formula	system	functional	Ti-O bond length (min) [Å]	longest Ti–O bond [Å]	Ti–C bond length to the adsorbate [Å]
TiO$_2$(101) (anatase, clean surface)	surface Ti atom (bonded to 5 O, and to C of the adsorbate; 0.8 Å below the adsorbate-free surface's top heavy atom) beside intact adsorbed CO, 0.86 nm⁻² coverage	r2SCAN+rVV10	1.81	2.04	2.48